Simulation summary

Task: estimate the r²SCAN+SOC result for Si₇Ge₉ in P3m1 (+0.8% axial strain in the [0001] direction).
Answer: E(ε) − E(0) 0.827 meV per atom and longitudinal stress in uniaxial tension (+) or compression (−) 1.533 GPa

Task: estimate the OFR2 result for CoLi₂Sr₂O₂S₂ in I4/mmm (-0.75% axial strain in the [001] direction).
Answer: net magnetization 0.16 μB/atom

Q: What does PBEsol give for the Pd-In-Sn-Bi compound PdIn₂SnBi in P3m1 (lattice fixed to that of CuIn₂SnBi)?
A: The density of states within about 0.2 eV of the Fermi energy is 0.427 states/eV per atom.

Q: What does r2SCAN give for the Mg-Zr-Ti compound MgZr₃Ti₂ in P4/mmm?
A: The product of resistivity and electron mean free path along the c direction is 26.43 10⁻¹⁶ Ω m².

Q: What does LDA give for Ti₃S₂Se₄ in P3m1 (ε_biax = +1% in the (0001) plane, all other strains zero)?
A: The density of states within about 0.2 eV of the Fermi energy is 0.321 states/eV per atom, the E(ε) − E(0) is 1.828 meV per atom and the average in-plane stress (tensile positive) is 1.605 GPa.

Q: What does r2SCAN give for the Mo-Ni-Zn compound MoNi₂Zn in P4/mmm?
A: The mass per unit volume is 9.463 g/cm3, the mean nearest-neighbor separation is 2.535 angstrom, the unit cell dimension a is 2.631 angstrom, the lattice constant c is 7.066 angstrom and the mean distance d_avg of the 12 nearest atoms from the Ni site is 2.588 angstrom.

Q: What does EV93 give for zinc aluminum selenide in P4̄2m (uniaxially strained by +1.5% along [110], zero transverse strain)?
A: The ⟨ε∞⟩ is 5.711 and the isotropically averaged refractive index n(λ → ∞) is 2.390.

Q: What does SCAN+rVV10 give for Ba2SbNbO6 in C2/m (remark: doubtful)?
A: The harmonic average of the effective mass of holes over crystal directions is 0.303 m₀.

Q: What does evGW0@r²SCAN give for BaAg2GeSSe3 in P1 (-1% uniaxial strain along [100])?
A: The computed energy gap is 1.35 eV.

Task: estimate the r2SCAN result for Ti6Nb3NiPd2 in Cmmm.
Answer: unit cell dimension a 4.479 angstrom, cell length b 13.43 angstrom, lattice constant c 6.401 angstrom, mass per unit volume 7.221 g/cm3, mean nearest-neighbor separation 2.721 angstrom and shortest Ni–X distance (X in the first shell) 2.696 angstrom

Q: What does M11 give for In₂BP₃ in I4̄m2 (-1.5% isotropic strain within the (001) plane)?
A: The computed Eg^dir is 5.516 eV.

Q: What does r2SCAN give for the Pt-Ni-Al compound PtNi₂Al₃ in P4/mmm?
A: The computed energy gap is 0.00 eV.

Task: estimate the r2SCAN result for Hf3TaPt8 in Immm.
Answer: density of states within about 0.4 eV of the Fermi energy 0.454 states/eV per atom and highest phonon frequency at q = 0 for the cell used in the calculation 167.4 1/cm

Task: estimate the PET-OMAD-S (machine-learned potential) result for CuNb2S5O in P1 (+1.5% uniaxial strain along [010]).
Answer: min. optical phonon freq. at Γ (imag. as negative) 83.23 1/cm

Task: estimate the HSE06 result for the Hf-Pt-Pd compound Hf₄PtPd in P4/mmm (-2.4% axial strain in the [001] direction).
Answer: computed energy gap 0.00 eV

Q: What does PET-OMat-S (machine-learned potential) give for the hafnium palladium zinc silicide HfPdZnSi₂ in I4̄m2?
A: The formation energy per atom is -0.47 eV per atom.